First-principles data

TmNiAl2 (Cmcm) by DFT-r2SCAN -> absorption cross section per particle volume (C_abs/V) for a small sphere immersed in water, 400 to 700 nm 17 μm²/μm³, absorption cross section per particle volume (C_abs/V) for a small sphere immersed in water, 700 to 1350 nm 4.7 μm²/μm³
Eu2VMoO6 (P-1) by r2SCAN+U -> density of states at the Fermi level 0.94 per eV per atom
La6Bi3Te2Se (No. 12) by r2SCAN+rVV10 -> electric field gradient V_zz at Te -2.86 ×10²¹ V/m², (V_xx − V_yy)/V_zz at the Te site 0.38, electric field gradient V_zz at Se 1.75 ×10²¹ V/m², (V_xx − V_yy)/V_zz at the Se site 0.93
Zr5Al11 (No. 99) by DFT-r2SCAN -> Drude plasma frequency 3.33 eV, root-mean-square Fermi velocity 4.80 ×10⁵ m/s, ρ_0λ product 22.7 ×10⁻¹⁶ Ω m², smallest principal plasma frequency 1.90 eV, maximum Drude plasma frequency 3.86 eV, product of bulk resistivity and mean free path (ρ_0λ) along the optimal axis 17.0 ×10⁻¹⁶ Ω m²
Ba2SrGa2 (No. 164) by DFT-r2SCAN -> mean Ba Bader volume 36.7 Å^3, mean Sr Bader volume 25.9 Å^3, mean Ga Bader volume 46.6 Å^3
NiPdAs (No. 189) by DFT-r2SCAN -> Ni 3d PDOS per atom integrated over occupied states 8.9, occupied Ni 3d band center relative to the Fermi level -2.23 eV, Pd 4d PDOS per atom integrated over occupied states 9.2, occupied Pd 4d band center relative to the Fermi level -3.49 eV, As 4s PDOS per atom integrated over occupied states 1.6, occupied As 4s band center relative to the Fermi level -12.53 eV
RbCaPS4 (No. 11) by r2SCAN+rVV10 -> electron effective mass m* 0.85 m_e
Li2PbPuBr8 (No. 2) by r2SCAN+rVV10 -> effective mass of holes at 5° to the c-axis 0.96 m_e, hole mass m_h at 10 degrees from [1−10] 2.8 m_e, hole mass m_h at 12 degrees from [110] 6.0 m_e
V3OF7 (No. 20) by r2SCAN+U -> magnetization 0.48 T
BaLaCuSe2S (No. 63) by r2SCAN+rVV10 -> K_0 52 GPa
YCr3(BO3)4 (R32) by r2SCAN+U -> average Y Bader charge 2.33 e, average Cr Bader charge 1.96 e, average B Bader charge 2.43 e, average O Bader charge -1.49 e
La6BiP2Se3 (No. 12) by r2SCAN+rVV10 -> worst-axis resistivity scaling figure of merit ρ_0 × λ 40.1 ×10⁻¹⁶ Ω m²